Calculated properties

When LaAuO3 (space group P21/m) is calculated with r²SCAN, the field gradient Vzz (La) is 8.40 ×10²¹ V/m², the field gradient's asymmetry (La) is 0.51, the quadrupole coupling size (La) is 41.8 MHz and the highest NQR line (La) is 8.73 MHz.
We ran r²SCAN on tetragonal FeGaPt$_2$ (space group #123) and found that its resistivity times mean free path along worst axis is 18.1 ×10⁻¹⁶ Ω m².